First-principles data

We ran HSE06 on Zn2Al2O5 (space group R3m) and found that its calculated lowest direct bandgap is 3.98 eV.